DFT results

formula; symmetry; system; functional; result
CdSn0.633Si0.367P2; I-42d; random alloy; HSE06; computed gap bowing 0.65 eV
FeCr₂B₂; P4/mbm, #127; -; r2SCAN+SOC; "magnetic anisotropy constant 0.19 MJ/m³; magnetic anisotropy energy 0.052 meV per magnetic atom"